Calculated properties

According to r²SCAN, Sr3Ca3Ru4O14 (P1) (remark: the magnetic order is undecided) has a largest atomic moment of 1.20 μB, a magnetisation of 0.31 T, a size of the spin polarisation at Fermi level of 100 % and a lead of parallel spins over the best other order of 0.0 meV per magnetic atom. At the HSEsol level, CuNi7S16 (P-1, No. 2) (remark: the magnetic order is undecided) shows a largest atomic moment of 1.46 μB and a magnetisation of 0.03 T. According to r²SCAN, NpNiGa5 (P4/mmm, No. 123) has a largest atomic moment of 3.41 μB, a magnetisation of 0.00 T, a size of the spin polarisation at Fermi level of 0.00 % and a lead of parallel spins over the best other order of -124 meV per magnetic atom. According to r2SCAN+rVV10, V3Si2O8 (Cmce, No. 64) has a largest atomic moment of 1.75 μB, a magnetisation of 0.00 T and a lead of parallel spins over the best other order of -124 meV per magnetic atom. At the r²SCAN level, CeAsS (Pnma, No. 62) (remark: the magnetic order is undecided) shows a largest atomic moment of 0.93 μB, a magnetisation of 0.00 T and a size of the spin polarisation at Fermi level of 0.00 %. At the r2SCAN+U level, Ba3Fe10SnO20 (C2/m, No. 12) shows a largest atomic moment of 3.97 μB, a magnetisation of 0.00 T and a lead of parallel spins over the best other order of -266 meV per magnetic atom. According to r²SCAN, Sr4Zn3Al (Pmm2) has a largest atomic moment of 0.04 μB, a magnetisation of 0.03 T and a size of the spin polarisation at Fermi level of 1 %. At the r²SCAN level, RuPt8Ga7Sn8 (F-43m, No. 216) shows a largest atomic moment of 0.93 μB, a magnetisation of 0.02 T, a size of the spin polarisation at Fermi level of 17 % and a lead of parallel spins over the best other order of 11 meV per magnetic atom. At the r2SCAN+rVV10 level, Y5Tl2Te2 (Cmce, No. 64) shows a largest atomic moment of 0.32 μB, a magnetisation of 0.14 T, a size of the spin polarisation at Fermi level of 93 % and a lead of parallel spins over the best other order of 17 meV per magnetic atom. According to r²SCAN, CoTe7Se8O32 (P1, No. 1) has a largest atomic moment of 2.02 μB and a magnetisation of 0.05 T. According to r²SCAN, Sr3GaO (Pm-3m, No. 221) has a largest atomic moment of 0.29 μB, a magnetisation of 0.00 T, a size of the spin polarisation at Fermi level of 0.00 % and a lead of parallel spins over the best other order of -10 meV per magnetic atom. At the r2SCAN+rVV10 level, BiCoSb14Te24 (Cm, No. 8) (remark: the magnetic order is undecided) shows a largest atomic moment of 2.34 μB, a magnetisation of 0.03 T, a size of the spin polarisation at Fermi level of 6 % and a lead of parallel spins over the best other order of -5 meV per magnetic atom.